{"formula": "cubic nickel oxide", "xc": "r2SCAN+U, with HSE06's ε∞", "static ε_r": 12, "lab value": "static permittivity 11.9 (298 K)"}
{"formula": "tetragonal Mg₇Pt₂Au₂ (112) surface", "sg": "I4/mmm", "xc": "r2SCAN", "E_surf [J m⁻²]": 1.0}
{"formula": "trigonal TlPd₂S₃", "sg": "P-3m1", "xc": "HSE06", "theoretical band gap [eV]": 1.1}
{"formula": "hexagonal Sc₃Al (0001) surface", "sg": "P6₃/mmc", "xc": "r2SCAN", "work function φ [eV]": 3.8}
{"formula": "Cu3VSe2S2", "sg": "Cmm2", "xc": "r2SCAN, without spin-orbit coupling, over all directions", "conduction-band effective mass [m0]": 2.13}
{"formula": "orthorhombic Ag₂GeSe₂S", "sg": "Cmc2₁", "xc": "strained cells' stresses (r2SCAN+rVV10)", "AMSET input longitudinal modulus [GPa]": 69}
{"formula": "tetragonal spinel manganese orthotitanate", "xc": "r2SCAN+U, Reuss's bound at 300 K", "bulk modulus at 300 K (Reuss average, r2SCAN+U) [GPa]": 149.8}
{"formula": "alpha-titanium (10-11) surface", "xc": "r2SCAN", "work function φ [eV]": 4.0, "lab value": "Ti (P63/mmc): work function 4.33 eV (clean surface in vacuum)"}
{"formula": "AgAlSnS4", "sg": "Imma", "xc": "r2SCAN+rVV10", "shear modulus [GPa]": 30, "Young's modulus [GPa]": 80}
{"formula": "cubic LaIrSi", "sg": "P2₁3", "xc": "r2SCAN", "density [g cm⁻³]": 9.06, "signed distance to the hull of all other phases (positive above) [meV per atom]": -68, "atomisation energy per atom [eV atom⁻¹]": 6.33, "DOS at the Fermi level [per eV per atom]": 0.30}
{"formula": "tetragonal Ga₂SbSe₄", "sg": "P4/nnc", "xc": "HSE06+D3", "theoretical band gap [eV]": 2.4}
{"formula": "trigonal CaGa₂H₂", "sg": "P-3m1", "xc": "rev-vdW-DF2", "density [g cm⁻³]": 4.25, "signed distance to the hull of all other phases (positive above) [meV per atom]": 2, "DOS at the Fermi level [per eV per atom]": 0.05}
{"formula": "tetragonal Tl₂MnSnSe₄", "sg": "I-42m", "xc": "r2SCAN+rVV10", "frequency of the lowest-lying optical mode [cm^-1]": 25}
{"formula": "rhombohedral silicon monotelluride (SiTe)", "sg": "R3m", "xc": "r2SCAN+D4", "density [g cm⁻³]": 4.98, "signed distance to the hull of all other phases (positive above) [meV per atom]": 325}
{"formula": "AlSb", "sg": "F-43m", "xc": "HSE06", "theoretical band gap [eV]": 1.8, "lab value": "band gap 1.65 eV (300 K)"}
{"formula": "monoclinic Cu₂CdSnSe₂S₂", "sg": "C2", "xc": "HSE06", "theoretical smallest valence-to-conduction band separation at the same k-point [eV]": 0.95, "density [g cm⁻³]": 5.21, "signed distance to the hull of all other phases (positive above) [meV per atom]": 3}
{"formula": "rocksalt lead selenide (100) surface", "xc": "r2SCAN+rVV10", "ionization potential [eV]": 4.6}
{"formula": "triclinic VS₂I₂", "sg": "P-1", "xc": "HSE06", "theoretical smallest valence-to-conduction band separation at the same k-point [eV]": 2.16}
{"formula": "monoclinic Sr₂Cu₂ZrS₅", "sg": "C2/m", "xc": "r2SCAN with independent particles and HSE06's gap, where absorption reaches 1 per μm", "remark": "by direct transitions alone, 0.26 eV above the indirect gap", "absorption onset (α = 1 μm⁻¹) [eV]": 1.13}
{"formula": "1T-niobium ditelluride", "sg": "P-3m1", "xc": "r2SCAN, from the Fermi surface", "average plasma frequency (r2SCAN) [eV]": 3.89}
{"formula": "orthorhombic KBaGa", "sg": "Cmcm", "xc": "r2SCAN, from the optical spectrum", "ħω_p (Drude) [eV]": 1.98}
{"formula": "orthorhombic Sc₃IrO", "sg": "Cmcm", "xc": "r2SCAN", "shear modulus [GPa]": 55, "Young's modulus [GPa]": 146}
{"formula": "orthorhombic holmium orthoferrite (HoFeO₃)", "sg": "Pnma", "xc": "r2SCAN", "phonon MFP at 50% of cumulative κ_L at 300 K from the Boltzmann transport equation with r2SCAN [nm]": 41.3, "proportion of heat-carrying phonon scattering due to four-phonon interactions in an r2SCAN BTE calculation at 300 K [%]": 10.6}
{"formula": "Mg3Ag6Zn", "sg": "P4mm", "xc": "r2SCAN", "spectral bandwidth of optical hyperbolicity [eV]": 0.00, "chroma √(a*² + b*²)": 8, "color coordinate L*": 86.8, "CIE a*": 7, "b* color value (+ yellow, − blue)": -3, "lowest principal plasma energy [eV]": 7.37}
{"formula": "cubic Sc₃ZnO", "sg": "Pm-3m", "xc": "r2SCAN", "V/N [Å^3/atom]": 16}
{"formula": "orthorhombic AgMg₂InS₄", "sg": "Pmn2₁", "case": "temperature: 600, bands: hse06, carriers: electrons, doping: 19", "xc": "strained cells' levels (r2SCAN, without spin-orbit coupling)", "deformation potential Ξ of the conduction band [eV]": 3.1}
{"formula": "CuGa2O4", "sg": "I41/amd", "xc": "r2SCAN+U", "min. optical phonon freq. (Γ point) [cm^-1]": -35}
{"formula": "rhombohedral Y₂Zr₂N₃", "sg": "R-3m", "xc": "r2SCAN", "net spin moment [μ_B/atom]": 0.0}
{"formula": "TlSb", "sg": "P63mc", "xc": "HSE06", "theoretical band gap [eV]": 0.0}
{"formula": "cubic Ni₂₁Ge₂B₆", "sg": "Fm-3m", "xc": "r2SCAN, with independent particles", "Im(ñ) of the film at 193 nm": 1.97, "film refractive index at 193 nm": 1.47, "layer thickness d (OD = 3, λ = 193 nm) [nm]": 55}
{"formula": "triclinic Hg₃WO₆", "sg": "P-1", "xc": "HSE06, with r2SCAN's spin-orbit correction", "theoretical photodiode E_g [eV]": 2.30}
{"formula": "orthorhombic SrMg₅In₂", "sg": "Immm", "xc": "r2SCAN", "spectral bandwidth of optical hyperbolicity [eV]": 0.00, "chroma √(a*² + b*²)": 2, "color coordinate L*": 86, "CIE a*": 0.00, "b* color value (+ yellow, − blue)": -2, "lowest principal plasma energy [eV]": 4.33}